When the yttrium scandium aluminum oxide YSc₂AlO₆ [R3] is calculated with r2SCAN (remark: doubtful), the me* is 2.02 mₑ.